Relaxed structures from a DFT study of interstitial Fe in Ga7AlAs8 (F-43m)

They can include metastable forms and reference structures, such as a clean host or a free molecule. Learned potentials proposed many of the starting structures, and made any amorphous part.

A periodic cell (Al8As64FeGa56, atomic moments summing to 2.1 μB), relaxed in r2SCAN:
129
Lattice="-11.3396 0 11.3396 0 11.3396 11.3396 -11.3396 11.3396 0" pbc="T T T"
As -1.42 1.427 1.385
As -4.251 4.261 1.414
As -7.087 7.094 1.411
As -9.921 9.929 1.413
Ga -8.504 5.675 2.831
Ga -11.334 8.513 2.831
Ga -8.506 11.341 2.833
As -4.281 1.429 4.245
As -1.421 4.289 4.248
Fe -12.749 12.783 4.243
As -7.087 4.262 4.25
As -9.92 7.09 4.25
As -4.256 7.096 4.253
As -12.738 9.927 4.265
As -7.081 9.926 4.251
As -9.917 12.748 4.267
Ga -5.672 0 5.67
Ga -8.503 2.84 5.663
Ga -2.861 2.868 5.686
Ga -11.34 5.674 5.665
Al -5.672 5.679 5.663
Ga -14.173 8.514 5.669
Ga -8.495 8.502 5.667
Al -11.306 11.316 5.699
Ga -8.506 14.18 5.673
As -7.087 1.422 7.085
As -9.922 4.256 7.084
As -4.261 4.268 7.096
As -12.755 7.091 7.085
As -7.08 7.089 7.09
As -1.416 7.096 7.087
As -15.591 9.929 7.084
As -9.9 9.906 7.106
As -4.249 9.929 7.085
As -12.739 12.749 7.086
As -7.082 12.762 7.087
As -9.923 15.599 7.083
Ga -8.504 0.005 8.502
Ga -11.342 2.84 8.502
Ga -14.172 5.675 8.502
Ga -8.503 5.674 8.502
Ga -17.011 8.511 8.501
Ga -11.337 8.502 8.511
Ga -5.666 8.512 8.503
Ga -14.172 11.343 8.498
Ga -8.496 11.345 8.51
Ga -17.008 14.172 8.509
Ga -11.333 14.18 8.499
Ga -14.166 17.017 8.509
As -9.92 1.424 9.919
As -12.754 4.262 9.92
As -7.083 4.26 9.921
As -15.593 7.094 9.919
As -9.916 7.089 9.926
As -4.252 7.092 9.922
As -18.424 9.93 9.92
As -12.756 9.926 9.923
As -7.081 9.926 9.924
As -1.416 9.924 9.914
As -15.591 12.755 9.923
As -9.919 12.762 9.923
As -4.258 12.761 9.917
As -12.749 15.597 9.92
As -7.088 15.601 9.918
As -9.922 18.43 9.922
Ga -17.009 5.676 11.335
Al -11.341 5.677 11.335
Ga -19.843 8.512 11.333
Ga -14.174 8.511 11.338
Ga -8.502 8.512 11.34
Al -17.008 11.342 11.339
Ga -11.339 11.347 11.337
Al -5.67 11.348 11.335
Ga -19.835 14.173 11.335
Ga -14.17 14.179 11.332
Ga -8.505 14.183 11.337
Ga -17.002 17.011 11.342
Al -11.335 17.012 11.337
Ga -14.165 19.844 11.336
As -9.907 4.267 12.746
As -12.752 7.094 12.749
As -4.258 9.917 12.747
As -7.089 12.761 12.747
As -7.083 7.092 12.754
As -15.591 9.928 12.753
As -9.922 9.929 12.757
As -18.424 12.757 12.756
As -12.757 12.763 12.756
As -15.585 15.593 12.759
As -9.92 15.6 12.754
As -12.748 18.429 12.753
Ga -11.317 2.869 14.145
Ga -2.857 11.329 14.149
Ga -14.181 5.688 14.164
Ga -17.006 8.511 14.17
Ga -11.342 8.511 14.173
Ga -14.174 11.343 14.171
Ga -8.504 11.35 14.172
Ga -17.011 14.179 14.174
Ga -11.335 14.181 14.171
Ga -5.681 14.189 14.16
Ga -19.835 17.017 14.18
Ga -14.171 17.02 14.173
Ga -17.008 19.844 14.181
As -9.92 7.095 15.589
As -12.755 9.931 15.59
As -7.091 9.925 15.59
As -15.589 12.763 15.589
As -9.925 12.761 15.592
As -18.425 15.595 15.595
As -12.757 15.595 15.588
As -15.592 18.429 15.598
Ga -11.333 5.681 17.012
Ga -14.172 8.511 17.004
Ga -8.505 8.509 17.01
Ga -17.006 11.346 17.007
Al -11.338 11.343 17.008
Ga -14.174 14.181 17.01
Al -17.008 17.011 17.009
As -9.92 9.93 18.424
As -12.753 12.761 18.421
As -15.59 15.601 18.425
As -18.422 18.431 18.422
Ga -11.333 8.51 19.84
Ga -14.172 11.35 19.841
Ga -17.007 14.183 19.84
Ga -19.844 17.018 19.839
Ga -11.335 11.339 22.671
Ga -14.183 14.188 22.665

A periodic cell (Al8As64FeGa56, charge +1, atomic moments summing to 2.9 μB), relaxed in r2SCAN:
129
Lattice="-11.3396 0 11.3396 0 11.3396 11.3396 -11.3396 11.3396 0" pbc="T T T"
As -1.417 1.424 1.419
As -4.249 4.256 1.422
As -7.072 7.073 1.439
As -9.928 9.964 1.429
Ga -8.372 5.551 2.911
Ga -11.434 8.612 2.867
As -9.909 7.079 4.208
As -4.245 1.409 4.264
As -7.022 4.182 4.328
As -1.418 4.252 4.258
As -4.249 7.086 4.256
As -7.075 9.937 4.256
As -12.801 9.96 4.308
As -9.924 12.766 4.257
Al -5.644 5.685 5.697
Ga -8.494 8.516 5.653
Ga -17.01 11.333 5.675
Al -11.321 11.354 5.687
Ga -14.169 14.175 5.678
As -7.083 1.402 7.107
As -9.92 4.265 7.083
As -4.244 4.251 7.098
As -12.744 7.086 7.085
As -7.094 7.088 7.079
As -1.417 7.086 7.09
As -15.596 9.922 7.101
As -9.919 9.916 7.084
As -4.253 9.919 7.088
As -12.754 12.754 7.09
As -7.091 12.759 7.089
As -9.925 15.593 7.089
Ga -11.345 2.846 8.5
Ga -14.166 5.665 8.503
Ga -8.502 5.675 8.509
Ga -2.835 5.674 8.51
Ga -11.333 8.505 8.509
Ga -5.679 8.508 8.503
Ga -14.173 11.342 8.511
Ga -8.5 11.334 8.506
Ga -17.005 14.173 8.512
Ga -11.334 14.167 8.503
As -9.925 1.428 9.921
As -12.752 4.257 9.926
As -7.086 4.251 9.921
As -15.584 7.086 9.925
As -9.922 7.086 9.926
As -4.257 7.089 9.921
As -18.409 9.931 9.92
As -12.756 9.923 9.922
As -7.087 9.923 9.927
As -1.428 9.936 9.911
As -15.599 12.748 9.93
As -9.92 12.755 9.926
As -4.255 12.758 9.932
As -12.776 15.565 9.915
As -7.078 15.587 9.913
As -9.933 18.417 9.916
Ga -14.173 2.841 11.336
Ga -8.507 2.843 11.344
Al -11.337 5.672 11.342
Ga -5.675 5.673 11.34
Ga -19.825 8.541 11.313
Ga -14.166 8.502 11.346
Ga -8.505 8.504 11.339
Ga -2.843 8.523 11.322
Ga -11.335 11.334 11.342
Al -5.674 11.34 11.339
Ga -8.493 14.179 11.329
Al -11.384 16.983 11.304
Al -17.005 11.343 11.359
Ga -14.187 14.161 11.351
As -9.923 4.257 12.758
As -12.752 7.085 12.759
As -7.088 7.088 12.757
As -15.585 9.922 12.759
As -9.92 9.921 12.76
As -4.256 9.923 12.756
As -18.424 12.766 12.756
As -12.752 12.753 12.757
As -7.09 12.758 12.757
As -15.598 15.593 12.755
As -9.913 15.606 12.771
As -12.773 18.429 12.758
Fe -9.919 18.41 12.879
Ga -11.336 2.843 14.175
Ga -14.167 5.674 14.178
Ga -8.506 5.671 14.175
Ga -16.995 8.522 14.191
Ga -11.34 8.504 14.177
Ga -5.674 8.506 14.173
Ga -14.169 11.338 14.181
Ga -8.503 11.337 14.176
Ga -2.845 11.349 14.162
Ga -19.825 11.364 14.194
Ga -5.645 14.148 14.163
Ga -17.013 14.181 14.18
Ga -11.35 14.175 14.184
Ga -14.186 16.997 14.186
As -9.923 7.087 15.594
As -12.752 9.923 15.596
As -7.086 9.923 15.597
As -15.592 12.76 15.59
As -9.924 12.755 15.589
As -18.429 15.599 15.594
As -12.768 15.585 15.596
As -15.6 18.426 15.591
Ga -11.338 5.672 17.01
Ga -14.17 8.508 17.009
Ga -8.508 8.504 17.01
Al -11.34 11.34 17.008
Ga -17 11.351 17.019
Ga -8.522 14.141 17.042
Ga -19.841 14.181 17.009
Ga -14.183 14.17 17.02
Al -17.012 17.009 17.009
Ga -11.344 17.003 16.99
Ga -14.197 19.824 17.032
As -9.924 9.923 18.427
As -12.75 12.758 18.424
As -15.593 15.6 18.427
As -18.428 18.427 18.424
Ga -11.353 8.519 19.84
Ga -14.186 11.356 19.834
Ga -16.997 14.168 19.836
Ga -19.833 16.999 19.838
Ga -17.007 19.829 19.845
Ga -8.518 11.335 19.852
Ga -11.358 11.356 22.659
Ga -17.001 16.995 22.665

A periodic cell (Al8As64FeGa56, charge +2, atomic moments summing to 3.6 μB), relaxed in r2SCAN with forces of up to 0.18 eV/Å left:
129
Lattice="-11.3396 0 11.3396 0 11.3396 11.3396 -11.3396 11.3396 0" pbc="T T T"
As -1.423 1.423 1.417
As -4.254 4.254 1.416
As -7.085 7.086 1.418
As -9.915 9.931 1.4
Ga -2.833 0.012 2.836
Ga -5.669 2.837 2.831
Ga -8.489 5.667 2.836
Ga -8.508 11.343 2.843
Ga -11.259 8.557 2.901
As -1.422 4.253 4.246
As -4.257 7.087 4.246
As -7.087 9.926 4.249
As -9.925 12.761 4.25
As -4.259 1.414 4.254
As -7.086 4.245 4.253
As -9.905 7.071 4.268
As -12.762 9.926 4.253
Ga -2.837 2.837 5.654
Ga -11.338 5.678 5.69
Al -5.679 5.68 5.65
Ga -14.165 8.51 5.684
Ga -8.505 8.521 5.675
Al -11.338 11.346 5.664
Ga -5.682 11.342 5.671
Ga -8.505 14.167 5.666
As -7.096 1.407 7.085
As -9.927 4.244 7.088
As -4.281 4.239 7.064
As -12.759 7.087 7.095
As -7.098 7.079 7.076
As -1.414 7.104 7.075
As -15.597 9.919 7.089
As -9.931 9.931 7.081
As -4.244 9.931 7.077
As -12.773 12.754 7.078
As -7.088 12.762 7.087
As -9.912 15.615 7.075
Ga -2.832 5.647 8.413
Ga -5.722 8.55 8.444
Ga -11.254 14.097 8.429
Ga -11.349 2.836 8.511
Ga -5.681 2.826 8.494
Ga -14.177 5.666 8.512
Ga -8.526 5.68 8.498
Ga -17.012 8.501 8.51
Ga -11.338 8.509 8.502
Ga -14.169 11.324 8.502
Ga -8.501 11.332 8.493
As -9.925 1.414 9.92
As -7.112 4.236 9.901
As -12.756 4.255 9.925
As -15.593 7.087 9.922
As -9.93 7.089 9.92
As -4.265 7.101 9.915
As -18.425 9.923 9.924
As -12.759 9.917 9.922
As -7.086 9.928 9.928
As -1.412 9.94 9.907
As -15.604 12.746 9.905
As -9.908 12.744 9.937
As -4.256 12.764 9.923
As -12.729 15.577 9.882
As -7.085 15.593 9.924
As -9.922 18.433 9.923
Ga -11.347 0.016 11.344
Ga -14.177 2.843 11.336
Ga -8.528 2.838 11.345
Ga -17.006 5.672 11.34
Al -11.35 5.679 11.337
Ga -5.776 5.668 11.337
Ga -19.831 8.502 11.34
Ga -14.178 8.5 11.342
Ga -8.521 8.513 11.326
Al -17.011 11.332 11.339
Ga -11.34 11.323 11.334
Al -5.681 11.364 11.332
Ga -14.168 14.089 11.336
Ga -8.495 14.18 11.341
Fe -14.162 16.991 11.349
Al -11.284 17 11.346
Ga -2.845 8.606 11.352
As -18.436 12.754 12.74
As -9.938 4.258 12.75
As -12.76 7.089 12.757
As -7.111 7.105 12.769
As -15.599 9.922 12.75
As -9.926 9.92 12.76
As -4.282 9.952 12.77
As -12.743 12.742 12.772
As -7.094 12.76 12.762
As -15.621 15.588 12.768
As -9.919 15.583 12.77
As -12.759 18.473 12.768
Ga -11.342 2.838 14.172
Ga -14.178 5.673 14.168
Ga -8.526 5.663 14.172
Ga -17.009 8.507 14.172
Ga -11.347 8.501 14.174
Ga -5.678 8.513 14.179
Ga -14.182 11.318 14.173
Ga -8.507 11.338 14.173
Ga -11.328 14.166 14.183
Ga -17.086 14.098 14.253
Ga -14.174 17.005 14.269
As -9.925 7.088 15.593
As -12.753 9.925 15.594
As -7.095 9.921 15.597
As -15.576 12.75 15.601
As -9.92 12.749 15.597
As -18.432 15.614 15.601
As -12.739 15.577 15.61
As -15.603 18.446 15.606
Ga -11.349 5.671 16.995
Ga -14.184 8.509 16.989
Al -11.345 11.342 17.011
Ga -14.183 14.18 17.031
Ga -8.506 14.174 17.008
Al -17.01 17.017 17.024
Ga -19.851 19.842 17.016
Ga -17.011 22.676 17.011
As -9.931 9.923 18.424
As -12.757 12.758 18.426
As -15.599 15.6 18.428
As -18.431 18.429 18.43
Ga -11.336 8.507 19.845
Ga -14.185 11.359 19.842
Ga -17.009 14.179 19.844
Ga -19.85 22.669 19.847
Ga -19.834 17.012 19.854

A periodic cell (Al8As64FeGa56, charge +2, atomic moments summing to 3.6 μB), relaxed in r2SCAN with forces of up to 0.20 eV/Å left:
129
Lattice="-11.3396 0 11.3396 0 11.3396 11.3396 -11.3396 11.3396 0" pbc="T T T"
As -1.422 1.435 1.423
As -4.256 4.253 1.414
As -7.084 7.083 1.416
As -9.904 9.911 1.431
Ga -2.838 5.665 2.837
Ga -5.67 8.5 2.839
Ga -8.507 11.34 2.854
Ga -11.335 14.17 2.852
As -4.242 1.433 4.241
As -7.076 4.27 4.236
As -9.916 7.093 4.245
As -1.414 4.255 4.257
As -4.254 7.08 4.256
As -12.753 9.929 4.257
As -7.084 9.922 4.256
As -9.918 12.759 4.258
Al -5.674 5.677 5.671
Ga -8.518 8.524 5.669
Ga -2.838 8.5 5.673
Al -11.341 11.349 5.669
Ga -5.674 11.343 5.675
Ga -14.158 14.169 5.675
Ga -8.503 14.175 5.677
Ga -11.335 17.008 5.674
As -7.066 1.395 7.046
As -9.93 4.266 7.083
As -4.241 4.268 7.075
As -12.76 7.091 7.095
As -7.079 7.111 7.073
As -1.417 7.083 7.087
As -15.578 9.91 7.106
As -9.929 9.934 7.083
As -4.255 9.921 7.087
As -12.753 12.757 7.092
As -7.088 12.755 7.09
As -9.924 15.59 7.089
Fe -8.467 2.814 8.511
Ga -8.503 5.771 8.506
Ga -11.341 8.523 8.494
Ga -5.674 8.522 8.514
Ga -14.158 11.341 8.504
Ga -8.506 11.34 8.505
Ga -2.851 11.342 8.507
Ga -16.919 14.166 8.504
Ga -11.335 14.174 8.508
Ga -5.674 14.175 8.503
Ga -14.157 17.006 8.516
Ga -8.505 17.001 8.506
Ga -11.337 19.827 8.51
As -9.954 1.408 9.936
As -12.773 4.273 9.935
As -7.078 4.296 9.938
As -15.591 7.085 9.923
As -9.936 7.108 9.931
As -4.244 7.096 9.912
As -18.408 9.911 9.941
As -12.756 9.921 9.926
As -7.084 9.933 9.928
As -1.424 9.917 9.906
As -15.579 12.746 9.938
As -9.921 12.756 9.922
As -4.257 12.759 9.919
As -12.748 15.592 9.928
As -7.087 15.589 9.923
As -9.919 18.421 9.921
Al -11.344 5.682 11.341
Ga -14.174 8.502 11.342
Ga -8.498 8.521 11.337
Al -17 11.336 11.349
Ga -11.335 11.341 11.335
Al -5.67 11.349 11.339
Ga -14.155 14.18 11.343
Ga -8.507 14.175 11.336
Ga -2.85 14.173 11.335
Al -11.341 17.018 11.339
Ga -5.673 17.007 11.334
Ga -8.507 19.827 11.339
Ga -19.846 14.168 11.437
Ga -16.933 17.065 11.414
Ga -14.174 19.848 11.357
Ga -11.404 22.604 11.416
As -9.929 15.595 12.745
As -9.937 4.272 12.77
As -12.76 7.082 12.762
As -7.098 7.093 12.763
As -15.594 9.915 12.76
As -9.925 9.92 12.755
As -4.257 9.93 12.751
As -18.409 12.744 12.773
As -12.757 12.748 12.756
As -7.091 12.757 12.753
As -15.576 15.576 12.774
As -12.757 18.428 12.757
Ga -11.341 8.503 14.175
Ga -14.174 11.332 14.176
Ga -8.504 11.341 14.157
Ga -17.007 14.181 14.197
Ga -11.344 14.183 14.153
Ga -5.674 14.171 14.158
Ga -19.834 17.007 14.194
Ga -14.171 17.025 14.178
Ga -8.517 17.01 14.156
Ga -16.992 19.845 14.171
Ga -11.356 19.844 14.178
Ga -14.171 22.662 14.172
As -9.923 7.086 15.592
As -12.758 9.915 15.596
As -7.103 9.914 15.58
As -15.592 12.749 15.593
As -9.94 12.748 15.573
As -18.422 15.593 15.605
As -12.766 15.581 15.582
As -15.591 18.43 15.592
Ga -8.5 14.167 16.909
Ga -16.926 22.598 16.932
Al -11.349 11.34 17
Ga -14.195 14.184 17.006
Al -17.009 17.018 17.008
Ga -11.391 17.052 16.953
Ga -19.839 19.826 17.012
Ga -14.168 19.842 16.995
As -9.941 9.91 18.407
As -12.777 12.746 18.406
As -15.605 15.595 18.421
As -18.428 18.419 18.429
Ga -11.441 14.168 19.848
Ga -14.192 17.009 19.833
Ga -17.011 19.826 19.841
Ga -19.843 22.58 19.845

A periodic cell (Al4As32FeGa28, charge +2, atomic moments summing to 3.6 μB), relaxed in r2SCAN with forces of up to 0.34 eV/Å left:
65
Lattice="0 11.3396 0 -11.3396 0 0 0 0 11.3396" pbc="T T T"
Ga -8.529 2.794 0.019
Al -0.015 5.637 0.038
Ga -2.845 8.489 0.009
Al -5.698 11.306 0.032
Ga -0.029 11.32 0.006
As -7.124 1.373 1.433
As -1.44 1.388 1.446
As -9.952 4.196 1.433
As -4.265 4.167 1.444
As -7.178 7.083 1.419
As -1.434 7.071 1.422
As -9.959 9.912 1.447
As -4.259 9.898 1.426
Fe -5.622 5.779 2.702
Ga -0.008 8.459 2.847
Ga -5.694 2.712 2.872
Ga -0.018 2.796 2.86
Ga -8.6 5.624 2.87
Ga -2.78 5.649 2.857
Ga -5.675 8.552 2.861
Ga -8.533 11.319 2.863
Ga -2.848 11.305 2.852
As -1.41 9.899 4.249
As -9.957 1.376 4.282
As -4.253 1.361 4.29
As -7.122 4.21 4.271
As -1.44 4.2 4.287
As -4.275 7.041 4.341
As -9.956 7.059 4.299
As -7.128 9.893 4.284
Ga -8.567 2.768 5.728
Ga -2.851 2.791 5.705
Ga -0.029 5.631 5.692
Ga -8.527 8.468 5.703
Ga -2.781 8.563 5.741
Ga -5.698 11.306 5.686
Al -0.019 11.302 5.708
Al -5.712 5.606 5.771
As -7.105 1.38 7.111
As -1.431 1.385 7.11
As -9.951 4.226 7.114
As -4.257 4.207 7.125
As -1.439 7.049 7.107
As -7.12 7.058 7.122
As -9.937 9.888 7.109
As -4.289 9.903 7.114
Ga -5.686 2.798 8.521
Ga -0.008 2.79 8.521
Ga -8.532 5.643 8.525
Ga -2.85 5.636 8.524
Ga -5.69 8.466 8.518
Ga -0.023 8.487 8.514
Ga -8.526 11.308 8.518
Ga -2.847 11.321 8.521
As -9.938 1.379 9.943
As -4.293 1.373 9.943
As -7.121 4.207 9.934
As -1.409 4.239 9.929
As -9.966 7.046 9.935
As -4.256 7.07 9.936
As -7.09 9.901 9.929
As -1.438 9.9 9.933
Ga -2.781 2.752 11.269
Ga -5.686 5.644 11.277
Ga -8.606 8.565 11.269

A periodic cell (Al8As64FeGa56, charge +2, atomic moments summing to 3.6 μB), relaxed in r2SCAN with forces of up to 0.14 eV/Å left:
129
Lattice="-11.3396 0 11.3396 0 11.3396 11.3396 -11.3396 11.3396 0" pbc="T T T"
As -1.408 1.406 1.444
As -4.232 4.243 1.39
As -7.099 7.097 1.408
As -9.933 9.93 1.433
Fe -5.653 5.628 2.822
As -4.239 1.404 4.272
As -7.131 4.238 4.29
As -1.402 4.236 4.277
As -9.936 7.1 4.26
As -4.235 7.127 4.274
As -12.757 9.922 4.263
As -7.102 9.933 4.262
As -9.922 12.756 4.257
Al -5.662 5.663 5.733
Ga -8.506 8.504 5.679
Al -11.339 11.34 5.669
Ga -14.165 14.164 5.69
As -7.066 1.402 7.113
As -4.239 4.243 7.097
As -9.933 4.274 7.104
As -12.758 7.086 7.088
As -7.089 7.093 7.097
As -1.399 7.067 7.114
As -15.589 9.918 7.09
As -9.928 9.918 7.083
As -4.271 9.932 7.103
As -12.753 12.745 7.096
As -7.095 12.747 7.086
As -9.924 15.581 7.088
Ga -8.495 5.671 8.524
Ga -11.335 8.498 8.505
Ga -5.669 8.5 8.526
Ga -14.177 11.336 8.511
Ga -8.507 11.325 8.504
Ga -17.004 14.18 8.525
Ga -11.344 14.171 8.51
Ga -14.174 17.003 8.527
As -9.919 1.423 9.927
As -12.746 4.277 9.919
As -7.082 4.254 9.933
As -15.58 7.102 9.901
As -9.919 7.089 9.926
As -4.251 7.084 9.933
As -18.412 9.93 9.925
As -12.754 9.917 9.921
As -7.089 9.921 9.93
As -1.418 9.922 9.93
As -9.928 12.743 9.918
As -4.273 12.748 9.911
As -15.585 12.757 9.926
As -12.756 15.583 9.932
As -7.111 15.57 9.902
As -9.928 18.415 9.919
Al -11.323 5.675 11.346
Ga -14.171 8.511 11.337
Ga -8.501 8.501 11.346
Ga -11.343 11.334 11.345
Al -5.67 11.329 11.344
Al -17.016 11.364 11.338
Ga -19.844 14.177 11.346
Ga -14.176 14.174 11.349
Ga -8.52 14.161 11.333
Al -11.358 17.018 11.337
Ga -14.174 19.845 11.346
Ga -17.008 17.01 11.352
As -15.581 9.946 12.734
As -7.104 12.745 12.749
As -9.948 15.575 12.733
As -9.92 4.257 12.757
As -12.746 7.104 12.751
As -7.088 7.085 12.763
As -9.923 9.92 12.759
As -4.261 9.918 12.755
As -18.428 12.764 12.761
As -12.759 12.75 12.761
As -15.593 15.59 12.762
As -12.764 18.423 12.76
Ga -14.087 5.675 14.189
Ga -11.326 8.506 14.188
Ga -16.989 8.592 14.178
Ga -14.176 11.346 14.184
Ga -8.506 11.324 14.186
Ga -19.846 11.355 14.171
Ga -5.677 14.092 14.187
Ga -22.659 14.179 14.174
Ga -17.013 14.18 14.178
Ga -11.353 14.172 14.18
Ga -19.839 17.004 14.178
Ga -14.181 17.009 14.177
Ga -8.597 16.985 14.177
Ga -17.008 19.837 14.178
Ga -11.36 19.845 14.171
Ga -14.181 22.654 14.174
As -9.914 7.085 15.595
As -12.752 9.925 15.591
As -7.086 9.915 15.596
As -15.593 12.761 15.592
As -9.929 12.75 15.584
As -18.425 15.592 15.598
As -12.763 15.591 15.592
As -15.592 18.425 15.594
Ga -8.508 8.508 17.017
Al -11.343 11.344 17.02
Ga -17.007 11.351 17.005
Ga -19.841 14.175 17.006
Ga -14.175 14.174 17.012
Ga -22.661 17.015 17.015
Al -17.014 17.015 17.002
Ga -11.355 17.007 17.006
Ga -14.177 19.839 17.007
Ga -17.014 22.662 17.015
Ga -14.105 8.558 17.099
Ga -8.573 14.097 17.102
As -9.925 9.928 18.425
As -12.759 12.76 18.428
As -15.602 15.592 18.413
As -18.432 18.423 18.422
Ga -14.161 11.34 19.846
Ga -17.01 14.172 19.821
Ga -11.342 14.164 19.849
Ga -19.852 17.014 19.827
Ga -14.181 16.998 19.822
Ga -17.023 19.847 19.828
Ga -11.33 8.52 19.852
Ga -19.855 22.671 19.854
Ga -14.089 14.089 22.597
Ga -17.018 17.008 22.576
Ga -19.897 19.896 22.631
Ga -11.337 11.341 22.67

A periodic cell (Al4As32FeGa28, atomic moments summing to 2.1 μB), relaxed in r2SCAN with forces of up to 0.16 eV/Å left:
65
Lattice="0 11.3396 0 -11.3396 0 0 0 0 11.3396" pbc="T T T"
Ga -8.494 2.763 0.001
Ga -2.821 2.782 0.003
Ga -5.584 5.642 0.015
Al -0.015 5.653 0.025
Ga -2.831 8.48 0.024
Ga -11.327 11.333 0.028
Al -5.681 11.287 0.017
Ga -8.554 8.442 0.071
Fe -8.856 6.024 0.435
As -7.067 1.384 1.432
As -1.405 1.397 1.443
As -9.943 4.135 1.416
As -4.213 4.204 1.428
As -1.412 7.075 1.434
As -9.925 9.912 1.444
As -4.235 9.913 1.433
As -6.914 7.075 1.468
Ga -5.665 2.823 2.842
Ga -2.835 5.667 2.841
Ga -8.51 11.336 2.846
Ga -0.038 2.808 2.91
Ga -8.498 5.7 2.878
Ga -0.001 8.495 2.853
Ga -5.627 8.565 2.922
Ga -2.828 11.328 2.854
As -9.929 1.382 4.277
As -4.254 1.403 4.272
As -7.096 4.228 4.258
As -1.427 4.265 4.288
As -9.919 7.09 4.283
As -4.247 7.063 4.28
As -7.104 9.934 4.295
As -1.423 9.906 4.275
Ga -8.495 2.788 5.674
Ga -2.834 2.819 5.688
Al -5.667 5.638 5.671
Ga -11.323 5.666 5.695
Ga -8.502 8.487 5.701
Ga -2.833 8.482 5.69
Ga -5.662 11.336 5.71
Al -0.01 11.316 5.691
As -7.084 1.398 7.128
As -1.415 1.404 7.104
As -9.914 4.207 7.073
As -4.25 4.237 7.099
As -7.061 7.07 7.085
As -1.407 7.077 7.105
As -9.916 9.914 7.097
As -4.254 9.898 7.114
Ga -11.333 2.822 8.518
Ga -5.665 2.832 8.533
Ga -8.505 5.648 8.452
Ga -2.809 5.641 8.506
Ga -5.672 8.481 8.536
Ga -0.04 8.557 8.505
Ga -8.493 11.292 8.532
Ga -2.844 11.336 8.517
As -9.975 7.026 9.823
As -9.919 1.38 9.918
As -4.273 1.382 9.947
As -1.415 4.222 9.94
As -4.216 7.065 9.917
As -7.102 4.265 9.96
As -7.113 9.855 9.969
As -1.431 9.931 9.963

A periodic cell (Al4As32FeGa28, charge +1, atomic moments summing to 2.9 μB), relaxed in r2SCAN with forces of up to 0.16 eV/Å left:
65
Lattice="0 11.3396 0 -11.3396 0 0 0 0 11.3396" pbc="T T T"
Ga -8.511 2.786 0.035
Al -11.337 5.65 0.038
Ga -5.678 5.659 0.024
Ga -8.498 8.461 0.013
Ga -2.823 8.498 0.03
Ga -11.319 11.273 0.009
Al -5.678 11.327 0.027
Ga -2.698 2.761 0.151
As -7.095 1.382 1.444
As -9.927 4.213 1.436
As -7.096 7.035 1.443
As -1.416 7.069 1.432
As -9.91 9.872 1.438
As -4.26 9.898 1.433
As -1.368 1.306 1.499
As -4.233 4.207 1.459
Ga -5.667 8.462 2.843
Ga -11.324 2.802 2.872
Ga -5.681 2.783 2.857
Ga -8.509 5.617 2.861
Ga -2.822 5.67 2.858
Ga -11.337 8.47 2.854
Ga -8.509 11.302 2.854
Ga -2.854 11.273 2.888
As -9.929 1.368 4.276
As -4.258 1.379 4.277
As -7.081 4.211 4.275
As -1.423 4.22 4.262
As -9.924 7.046 4.269
As -4.261 7.055 4.277
As -7.091 9.874 4.254
As -1.411 9.874 4.284
Ga -8.52 2.799 5.667
Ga -2.825 2.794 5.677
Ga -11.333 5.62 5.679
Al -5.689 5.652 5.685
Ga -8.509 8.47 5.678
Ga -2.835 8.466 5.691
Ga -5.663 11.273 5.666
Al -0.001 11.295 5.692
As -7.15 1.306 7.056
As -1.409 1.389 7.091
As -9.915 4.216 7.105
As -4.267 4.213 7.08
As -1.406 7.045 7.096
As -7.087 7.071 7.101
As -9.929 9.876 7.101
As -4.241 9.9 7.11
Ga -5.804 2.766 8.383
Ga -2.832 0.006 8.517
Ga -11.332 2.79 8.506
Ga -8.513 5.669 8.505
Ga -2.825 5.663 8.515
Ga -5.68 8.496 8.506
Ga -0.001 8.469 8.522
Ga -8.534 11.273 8.547
As -9.928 1.382 9.947
As -4.262 1.44 9.948
Fe -4.244 3.989 9.941
As -7.114 4.209 9.921
As -9.93 7.054 9.947
As -4.251 7.086 9.939
As -7.081 9.893 9.949
As -1.425 9.9 9.928
As -1.392 4.212 9.953

A periodic cell (Al4As32FeGa28, charge +1, atomic moments summing to 2.9 μB), relaxed in r2SCAN:
65
Lattice="0 11.3396 0 -11.3396 0 0 0 0 11.3396" pbc="T T T"
Ga -8.483 2.817 0.006
Al -11.334 5.667 0.016
Ga -5.655 5.662 0.015
Ga -8.482 8.49 0.003
Ga -2.813 8.502 0.024
Ga -11.31 11.302 0.006
Al -5.657 11.336 0.025
As -7.073 1.41 1.441
As -1.391 1.417 1.395
As -4.235 4.242 1.425
As -9.861 4.286 1.411
As -7.066 7.081 1.431
As -1.404 7.074 1.441
As -9.896 9.9 1.426
As -4.253 9.904 1.438
Ga -11.229 2.84 2.766
Ga -5.648 2.832 2.838
Ga -2.823 5.642 2.846
Ga -11.312 8.49 2.836
Ga -8.485 11.311 2.84
Ga -2.823 11.296 2.813
Ga -8.462 5.678 2.875
Ga -5.654 8.482 2.864
As -9.884 1.398 4.283
As -4.234 1.421 4.29
Fe -1.396 1.52 4.3
As -7.058 4.236 4.27
As -1.421 4.196 4.284
As -9.917 7.074 4.274
As -4.233 7.06 4.275
As -7.073 9.906 4.27
As -1.388 9.899 4.283
Ga -8.475 2.837 5.697
Ga -11.324 5.637 5.684
Al -5.676 5.679 5.687
Ga -8.495 8.494 5.687
Ga -2.831 8.484 5.693
Al -11.273 11.28 5.718
Ga -5.657 11.314 5.693
Ga -2.952 2.916 5.806
As -7.066 1.404 7.103
As -1.413 1.421 7.078
As -9.899 4.244 7.101
As -7.077 7.09 7.108
As -1.397 7.069 7.094
As -9.882 9.901 7.141
As -4.24 9.904 7.103
As -4.299 4.314 7.191
Ga -11.312 2.829 8.506
Ga -8.492 5.669 8.518
Ga -11.323 8.479 8.521
Ga -5.655 8.496 8.525
Ga -8.47 11.337 8.539
Ga -2.824 11.318 8.508
Ga -5.676 2.808 8.555
Ga -2.792 5.688 8.56
As -9.915 1.405 9.939
As -4.234 1.393 9.938
As -1.388 4.233 9.937
As -7.081 4.251 9.943
As -9.91 7.068 9.945
As -7.058 9.914 9.947
As -1.4 9.905 9.928
As -4.237 7.091 9.956
Ga -2.832 2.836 11.335
